DFT results

* *SiClI2 → *SiI2 + *Cl on CoSi2(111) (Si-terminated): RPBE//rev-vdW-DF2 forward activation barrier from the adsorbed reactant 0.31 eV
* the reaction Mo(N(CH3)2)4* → Mo(N(CH3)2)3* + N(CH3)2* on Mo/N-terminated β-Mo2N(001): optB88-vdW//rev-vdW-DF2 (remark: the same calculation in rev-vdW-DF2 missed its lab check) forward activation barrier from the adsorbed reactant 0.14 eV, transition-state energy relative to the gas-phase reactant -3.97 eV
* elementary step AlH2(acac)* → AlH2* + acac* over the Ru(0001) slab, acac: acetylacetonate: rev-vdW-DF2 (remark: this method missed its lab check) forward activation barrier from the adsorbed reactant 1.70 eV, transition-state energy relative to the gas-phase reactant -1.74 eV
* formation of cyclo[CH2CH2CH2CH2CHCH]* and H* from cyclo[CH2CH2CH2CH2CH2CH]* on the Mo(110) facet: rev-vdW-DF2 (remark: this method missed its lab check) forward activation barrier from the adsorbed reactant 0.21 eV
* AlH3Cl(ads) → AlH3(ads) + Cl(ads) on Al3Sc(111) with mixed Al/Sc termination: optB88-vdW//rev-vdW-DF2 (remark: the same calculation in rev-vdW-DF2 missed its lab check) forward activation barrier from the adsorbed reactant 0.28 eV
* *NH2 → *NH + *H on NbSi2(10-12) (Si-terminated): RPBE//rev-vdW-DF2 (remark: the surface itself rearranges) forward activation barrier from the adsorbed reactant 1.47 eV
* fragmentation of adsorbed Mo(CO)6 into Mo(CO)5 and CO adspecies on Si-terminated Mo3Si(110): r2SCAN+rVV10//rev-vdW-DF2 (remark: the same calculation in rev-vdW-DF2 missed its lab check) forward activation barrier from the adsorbed reactant 0.80 eV, transition-state energy relative to the gas-phase reactant 0.29 eV
* SiFI3* → SiI3* + F* step on the Si-terminated IrSi(011) slab (axes b < a < c): RPBE//rev-vdW-DF2 (remark: the path may rise further; only an estimate, as no saddle converged; the reactant is unbound in this method, so this means little) forward activation barrier from the adsorbed reactant 0.45 eV
* PF2(ads) → PF(ads) + F(ads) on Si-terminated RhSi(011) (MnP type, axes b < a < c): optB88-vdW//rev-vdW-DF2 (remark: the same calculation in rev-vdW-DF2 missed its lab check) forward activation barrier from the adsorbed reactant 0.27 eV
* AlH(CH3)2I* → Al(CH3)2I* + H* on the Al-terminated θ-CuAl2(001) surface: rev-vdW-DF2 (remark: this method missed its lab check) forward activation barrier from the adsorbed reactant 0.37 eV
* reaction Ni(CO)* → Ni* + CO* on Ni/Si-terminated NiSi(111) precovered with 13.0 Si per nm², supercell area of 1.16 nm²: optB88-vdW//rev-vdW-DF2 (remark: the same calculation in rev-vdW-DF2 missed its lab check on clean surfaces' barriers; only an estimate, as no saddle converged) forward activation barrier from the adsorbed reactant 1.54 eV, reverse activation barrier from the separately adsorbed products 0.56 eV, ΔETS relative to the clean surface (gas-phase reference for both) 0.93 eV
* the reaction CHNH2* → CNH2* + H* on Si-terminated ZrSi2(021) (axes c < a < b): RPBE//rev-vdW-DF2 forward activation barrier from the adsorbed reactant 1.07 eV
* breakup of surface-bound CH2NH into surface-bound CHNH and H fragments on (021)-oriented, Si-terminated C49 TiSi2 (crystal axes chosen so that a < c < b): optB88-vdW//rev-vdW-DF2 (remark: the same calculation in rev-vdW-DF2 missed its lab check; the surface itself rearranges) forward activation barrier from the adsorbed reactant 0.89 eV
* C2H4* dissociation to CH2CH* + H* at the (111) surface of iridium: optB88-vdW//rev-vdW-DF2 (remark: the same calculation in rev-vdW-DF2 missed its lab check) forward activation barrier from the adsorbed reactant 0.40 eV, transition-state energy relative to the gas-phase reactant -0.95 eV
* surface decomposition of SiH4* to SiH3* + H* on the Si termination of tetragonal-phase WSi2(112): rev-vdW-DF2 (remark: this method missed its lab check) forward activation barrier from the adsorbed reactant 0.45 eV, transition-state energy relative to the gas-phase reactant 0.22 eV
* oxygen transfer from CH3CCHC(CH2)O* to the Sc/Si-terminated ScSi(010) surface (c < a < b axis convention) to give CH3CCHCCH2* and O*: RPBE//rev-vdW-DF2 forward activation barrier from the adsorbed reactant 1.14 eV